Sc2SSe2 (Immm, #71), As_Se, 10% As
functional: TM
cell spin magnetic moment: 0.926 Bohr magnetons
maximum site-projected spin moment: 0.242 Bohr magnetons

magnesium manganese iodide Mg2MnI6, neutral V_I in a sheet, 36-atom cell
functional: r2SCAN+rVV10
cell spin magnetic moment: 19 Bohr magnetons
maximum site-projected spin moment: 4.519 Bohr magnetons

LiO (C2/m), Mg substituting for Li, 1 in 24
functional: PBEsol+SOC
cell spin magnetic moment: 0.999 Bohr magnetons
maximum site-projected spin moment: 0.404 Bohr magnetons
maximum absolute site-resolved orbital moment m_orb: 0.002 Bohr magnetons

MgZn5SeTe5 (P3m1, #156), Sb_Mg, 1 in 4
functional: PBEsol
cell spin magnetic moment: 1 Bohr magnetons
maximum site-projected spin moment: 0.321 Bohr magnetons

KNaSmNbO5 (P4/nmm), neutral Na-on-K antisite, 36-atom cell
functional: r2SCAN
cell spin magnetic moment: 20 Bohr magnetons

InGa6N7 (R3), neutral N interstitial, 28-atom cell
functional: r2SCAN
cell spin magnetic moment: 1 Bohr magnetons
maximum site-projected spin moment: 0.309 Bohr magnetons

α-V2O5 (Pmmn, #59), Ru_V, 1 in 8
functional: PBEsol
cell spin magnetic moment: 1 Bohr magnetons
maximum site-projected spin moment: 0.366 Bohr magnetons

Hg3Zn5FeSe9 (P31m), middle pair
functional: r2SCAN+rVV10
remark: doubtful: the moment doesn't fit the electron count, so bands are partly filled on this k-mesh
cell spin magnetic moment: 8.143 Bohr magnetons
maximum site-projected spin moment: 3.485 Bohr magnetons

cadmium mercury zinc telluride CdHgZnTe3 (P3m1, #156), Ga_Cd (site 2 of 2), 1 in 8
functional: PBEsol
remark: doubtful
cell spin magnetic moment: 0.476 Bohr magnetons
maximum site-projected spin moment: 0.085 Bohr magnetons

barium hafnium iron oxide Ba3HfFe2O9 (P-3m1, #164), neutral V_Ba (site 2 of 2), 30-atom cell
functional: r2SCAN
cell spin magnetic moment: 14 Bohr magnetons
maximum site-projected spin moment: 3.267 Bohr magnetons

Ba2CoSi2O7 (C2/c), neutral Ba vacancy, 24-atom cell
functional: rev-vdW-DF2
cell spin magnetic moment: 7.999 Bohr magnetons
maximum site-projected spin moment: 2.883 Bohr magnetons

scandium indium aluminum nitride Sc3In2AlN6 (P2/m, #10), C_N (next to 4 In and 2 Sc), 8.33% C
functional: optPBE-vdW
remark: doubtful
cell spin magnetic moment: 0.460 Bohr magnetons
maximum site-projected spin moment: 0.124 Bohr magnetons

orthorhombic CuGeO3, Bi_Ge, 25% Bi
functional: rVV10
remark: not the ground state
cell spin magnetic moment: 2.909 Bohr magnetons
maximum site-projected spin moment: 0.492 Bohr magnetons

potassium sodium chromium fluoride K2NaCrF6 (Fm-3m, #225), Co_Cr, 1 in 4
functional: r2SCAN+rVV10
remark: doubtful: the moment doesn't fit the electron count, so bands are partly filled on this k-mesh
cell spin magnetic moment: 12.87 Bohr magnetons
maximum site-projected spin moment: 3.168 Bohr magnetons

Sn2GeSi3N8 (R3m, #160), neutral V_Si, 28-atom cell
functional: r2SCAN+rVV10
cell spin magnetic moment: 4 Bohr magnetons
maximum site-projected spin moment: 0.605 Bohr magnetons

Mg2SiTe4 (I-42m, #121), As_Te, 1 in 20
functional: AM05
cell spin magnetic moment: 1 Bohr magnetons
maximum site-projected spin moment: 0.322 Bohr magnetons

chalcopyrite AgGaS2 (I-42d), Bi substituting for Ag, 25% Bi
functional: r2SCAN+D3(BJ)-ATM
remark: doubtful: the moment doesn't fit the electron count, so bands are partly filled on this k-mesh
cell spin magnetic moment: 0.896 Bohr magnetons
maximum site-projected spin moment: 0.298 Bohr magnetons

indium gallium nitride InGa3N4 (P-4m2, #115), neutral V_In, 32-atom cell
functional: PBEsol
remark: doubtful: the moment doesn't fit the electron count, so bands are partly filled on this k-mesh
cell spin magnetic moment: 2.896 Bohr magnetons
maximum site-projected spin moment: 0.509 Bohr magnetons

Y2SSeH2 (P-3m1, #164), neutral V_H, 54-atom cell
functional: r2SCAN
cell spin magnetic moment: 1 Bohr magnetons
maximum site-projected spin moment: 0.071 Bohr magnetons

LaH2Cl, neutral V_Cl in a sheet, 72-atom cell
functional: r2SCAN+D3(BJ)
cell spin magnetic moment: 1 Bohr magnetons
maximum site-projected spin moment: 0.056 Bohr magnetons

fergusonite LaNbO4, Ba_La, 1 in 4
functional: rVV10
remark: doubtful: the moment doesn't fit the electron count, so bands are partly filled on this k-mesh
cell spin magnetic moment: 0.752 Bohr magnetons
maximum site-projected spin moment: 0.064 Bohr magnetons

lithium niobate-type MgTiO3, Au_Ti, 1 in 8
functional: r2SCAN
cell spin magnetic moment: 1 Bohr magnetons
maximum site-projected spin moment: 0.404 Bohr magnetons

SrSbAsO6 (P312), neutral H interstitial, 27-atom cell
functional: PBEsol
cell spin magnetic moment: 0.998 Bohr magnetons
maximum site-projected spin moment: 0.182 Bohr magnetons

wurtzite ZnS (P63mc), Ni substituting for Zn, 1 in 18
functional: HSE06
cell spin magnetic moment: 2 Bohr magnetons
maximum site-projected spin moment: 1.550 Bohr magnetons